Q: What does HSE06 give for ZnCr₂GeO₆ in R3, No. 146?
A: The calculated minimum direct band gap is 4.31 eV.

Task: estimate the HSE06 result for K₂Ge₃Te₅ in C2/m, No. 12.
Answer: calculated minimum direct band gap 0.39 eV, calculated band gap in the presence of spin-orbit coupling 0.28 eV and calculated direct gap E_g,dir with spin-orbit coupling included 0.35 eV

Task: estimate the HSE06 result for K5BiO5 in C2/c.
Answer: calculated minimum direct band gap 3.04 eV, calculated band gap in the presence of spin-orbit coupling 3.05 eV and calculated direct gap E_g,dir with spin-orbit coupling included 3.05 eV

Q: What does HSE06 give for BaAlSbSe₄ in P2₁/m, No. 11?
A: The calculated minimum direct band gap is 2.42 eV, the calculated band gap in the presence of spin-orbit coupling is 2.33 eV and the calculated direct gap E_g,dir with spin-orbit coupling included is 2.33 eV.

Q: What does HSE06 give for the rubidium protactinium plutonium oxide Rb₂PaPuO₆ in P4/mmm, No. 123?
A: The calculated minimum direct band gap is 2.66 eV.

Q: What does HSE06 give for the potassium nickel vanadium selenide K₂NiVSe₄ in Fddd, No. 70?
A: The calculated minimum direct band gap is 1.83 eV.

Task: estimate the HSE06 result for ZnAlON in Pca2₁, No. 29.
Answer: calculated minimum direct band gap 3.67 eV and calculated band gap in the presence of spin-orbit coupling 3.67 eV

Task: estimate the HSE06 result for Tl3La2PuS6 in C2/m.
Answer: calculated minimum direct band gap 2.65 eV

Q: What does HSE06 give for Li₂AgSbS₄ in I-4, No. 82?
A: The calculated minimum direct band gap is 2.48 eV, the calculated band gap in the presence of spin-orbit coupling is 2.48 eV and the calculated direct gap E_g,dir with spin-orbit coupling included is 2.48 eV.

Task: estimate the HSE06 result for NaS3 in P21/c.
Answer: calculated minimum direct band gap 1.38 eV and calculated band gap in the presence of spin-orbit coupling 1.38 eV

Task: estimate the HSE06 result for C₃H₆NO₅PZn in P2₁/c, No. 14.
Answer: calculated minimum direct band gap 6.58 eV and calculated band gap in the presence of spin-orbit coupling 6.58 eV

Task: estimate the HSE06 result for the manganese vanadium sulfide MnV₃S₆ in P6₃22, No. 182.
Answer: calculated minimum direct band gap 0.84 eV